compound, space group, theory, magnetic moment [μB/atom]
Al₃MoO₆, "R-3, rhombohedral", HSE06 hybrid DFT, 0.00
MgFe₂, "Fd-3m, cubic", DFT (PBE), 1.21
Ba₃HgTa₂O₉, "P-3m1, trigonal", HSE06 hybrid DFT, 0.00
Cu3W2Cl9, P1, r2SCAN+rVV10, 0.00
K₂BaSnSe₄, "Fddd, orthorhombic", DFT (PBE), 0.00
Li₂ZnSiO₄, "Pc, monoclinic", r2SCAN meta-GGA, 0.00
MnCo₄Ga, "P3m1, trigonal", r2SCAN meta-GGA, 1.67
TlGeBr₃, "R3m, rhombohedral", r2SCAN+rVV10, 0.00
Na₂PtAs₂, "Cmcm, orthorhombic", r2SCAN+rVV10, 0.00
dolomite-type BaTi(BO₃)₂, -, r2SCANh, 0.00
BaSr₂BN₃, "P4/mmm, tetragonal", r2SCAN+rVV10, 0.00
K₂MgCdAs₂, "Ibam, orthorhombic", HSEsol, 0.00
SbF₃, "Ama2, orthorhombic", PBE+D3, 0.00
BaZr₂F₁₀, "P2₁/c, monoclinic", PBE0, 0.00
KAuSb, "Cmcm, orthorhombic", r2SCAN meta-GGA, 0.00
KB6, Pm-3m, DFT (PBE), 0.00
CaCdSn, Pnma, r2SCAN+rVV10, 0.00
Zr₂Ti₇O₉, "P-62m, hexagonal", DFT (PBE), 0.00
Mg₃Ni₂Cu₃Sb₃, "P3m1, trigonal", r2SCAN meta-GGA, 0.00
MnVO₃, "Pna2₁, orthorhombic", r2SCAN+U, 0.00
MoBe₃, "R-3m, rhombohedral", r2SCAN meta-GGA, 0.00
KYZrS₄, "Pmma, orthorhombic", r2SCAN+rVV10, 0.00
SiH₃F, "P2₁/c, monoclinic", revPBE+D3, 0.00
Cu₃AlS₄, "Pmn2₁, orthorhombic", r2SCAN+rVV10, 0.00